Computed values

HSEsol gives a Cd-for-Pb substitution (next to 2 S, 1 Se and 3 Te) in Pb8S3SeTe4 (R-3m) (1 of 16 replaced) a calculated widest DOS gap near the Fermi level EF of 0.791 eV and a calculated energy gap between occupied and unoccupied states of 0.791 eV.

HSE06 hybrid DFT predicts that a neutral Ga-on-Al antisite (next to 1 N) in Ga2AlNP2 (Cm) (36-atom cell) has a calculated widest DOS gap near the Fermi level EF of 0.743 eV and a calculated energy gap between occupied and unoccupied states of 0.743 eV.

r2SCAN meta-GGA gives neutral antisite Bi on the Tl sublattice (site 1 of 2) in BiTl2YS4 (P2/m) (32 atoms per supercell) a calculated widest DOS gap near the Fermi level EF of 0.634 eV and a calculated energy gap between occupied and unoccupied states of 0.000 eV.

M11 gives Zn substituting for Cd in CsMg2Cd2As3 (Pmmm) (1 in 8) a calculated widest DOS gap near the Fermi level EF of 5.364 eV and a calculated energy gap between occupied and unoccupied states of 5.364 eV.

DFT (PBEsol) gives Bi4Pt3Ce3 (I-43d) a calculated widest DOS gap near the Fermi level EF of 0.213 eV and a calculated energy gap between occupied and unoccupied states of 0.213 eV. Experiment gives Bi4Pt3Ce3 (I-43d) a band gap of 0.01 eV (cubic Y3Au3Sb4 type, small hybridization gap, from transport, activation-type resistivity).

HSE06 hybrid DFT predicts that a P-for-O substitution in RbCs2OCl (Cmcm) (1 of 6 replaced) has a calculated widest DOS gap near the Fermi level EF of 1.429 eV, a calculated energy gap between occupied and unoccupied states of 1.429 eV, a total spin magnetic moment of the cell of 1 μ_B and a highest spin magnetic moment among all atomic sites of 0.652 μ_B.

DFT (PBEsol) gives Bi substituting for Sn in ZnIn2SnO6 (R3) (1 in 7) (remark: doubtful: the moment doesn't fit the electron count, so bands are partly filled on this k-mesh) a calculated widest DOS gap near the Fermi level EF of 0.637 eV and a calculated energy gap between occupied and unoccupied states of 0.000 eV.

HSE06 hybrid DFT gives P substituting for O (1-fold site) in Bi2TiO5 (Cmc21) (1 in 20) a calculated widest DOS gap near the Fermi level EF of 1.505 eV, a calculated energy gap between occupied and unoccupied states of 1.505 eV, a total spin magnetic moment of the cell of 1 μ_B and a highest spin magnetic moment among all atomic sites of 0.472 μ_B.

DFT (PBEsol) gives neutral antisite Sc on the Y sublattice (site 2 of 3) in GaSc2Y3N6 (Cm) (36 atoms per supercell) a calculated widest DOS gap near the Fermi level EF of 0.601 eV and a calculated energy gap between occupied and unoccupied states of 0.601 eV.

TPSSh gives a S-for-O substitution (next to 1 Lu and 2 Ta) in TaLuO4 (C2/m) (1 of 24 replaced) a calculated widest DOS gap near the Fermi level EF of 3.920 eV and a calculated energy gap between occupied and unoccupied states of 3.920 eV.

HSE06 hybrid DFT gives Al4GaP2Sb3 (Cm) a calculated widest DOS gap near the Fermi level EF of 1.377 eV and a calculated energy gap between occupied and unoccupied states of 1.377 eV.

r2SCAN meta-GGA predicts that a Bi-for-Ca substitution in CaO (1 of 16 replaced) has a calculated widest DOS gap near the Fermi level EF of 3.350 eV and a calculated energy gap between occupied and unoccupied states of 0.000 eV. Experiment gives undoped CaO (Fm-3m) a band gap of 7.0 eV.

r2SCAN+D3(BJ) gives a Cd-for-Zn substitution (next to 4 Se) in Zn4SSe3 (Amm2) (1 of 16 replaced) a calculated widest DOS gap near the Fermi level EF of 1.873 eV and a calculated energy gap between occupied and unoccupied states of 1.873 eV.

HSE06 hybrid DFT predicts that Ga2Al3P2Sb3 (R3m) has a calculated widest DOS gap near the Fermi level EF of 1.010 eV and a calculated energy gap between occupied and unoccupied states of 1.010 eV.

HLE16 gives Au substituting for Cu in CuAsO4 (I-4) (1 in 4) (remark: doubtful) a calculated widest DOS gap near the Fermi level EF of 2.378 eV.

HSE06 hybrid DFT gives Zn3MgSTe3 (Amm2) a calculated widest DOS gap near the Fermi level EF of 1.419 eV and a calculated energy gap between occupied and unoccupied states of 1.419 eV.